Simulation summary

AgCo₂F₆ (P-1) by r²SCAN+U => mean on site force constant (Ag) 146 N/m, mean on site force constant (Co) 218 N/m, mean on site force constant (F) 90 N/m